First-principles data

HSE06 gives the (001) face of CuRbTe3 (C2/c) (film 15.4 angstroms in thickness) a theoretical band gap of 0.0 eV.